4H-SiC (P6$_3$mc), pair made of Cl incorporated on the C sublattice and Ga incorporated on the Si sublattice, 4H polytype, charge -1, spin 1/2, on the hexagonal site of C and the hexagonal site of Si, about C1 symmetry, nucleus: Si with 3 C at 1.83 to 1.84 Å, 1 Cl at 2.45 Å and 3 Si at 2.63 to 2.64 Å, with the most spin by PBEsol on HSE06 geometries (remark: the isotropic part lacks core polarization) -> isotropic ²⁹Si hyperfine coupling a -77.0 MHz, axial ²⁹Si hyperfine coupling b (A∥ = a + 2b) -33.5 MHz
Si-I, pair made of an As substitutional and a Se substitutional, charge 0, spin 1/2, about C3v symmetry, nucleus: Si with 4 Si at 2.36 Å, 4.46 Å from the atom with the most spin, mean of 3 alike by PBEsol on HSE06 geometries (remark: probably depends on the cell's size; the isotropic part lacks core polarization) -> isotropic ²⁹Si hyperfine coupling a -15.8 MHz, axial ²⁹Si hyperfine coupling b (A∥ = a + 2b) 0.05 MHz